First-principles data

compound & space group & method & electron MFP at 300 K [nm] \\
\hline
D019 MoRh3 & P63/mmc & phonons alone in PBEsol, at 300 K & 6.7 \\
Hf2TlC & P63/mmc & phonons alone in PBEsol, at 300 K & 18.7 \\